Calculated properties

tetragonal Nb4CoNi3Ge4 (space group I-42m); PET-OMat-S (machine-learned potential); single-crystal elastic constant C44: 82.29 GPa; VRH Poisson's ratio: 0.299; polycrystalline longitudinal sound velocity: 5.910 km s⁻¹; transverse wave speed cT in a polycrystalline solid: 3.166 km s⁻¹; θD^el: 431.5 K
orthorhombic Ni2Te (space group Cmcm); PBEsol+DMFT; max. long-lived d moment (PM state): 0.157 μ_B; largest instantaneous d-shell magnetic moment: 1.009 μ_B; mass enhancement factor: 1.565